Calculated properties

Compound, Space group, System, Functional, Volume per atom [Å³ per atom]
O6Pb3Sn, R-3, at 3 GPa, WC, 14.0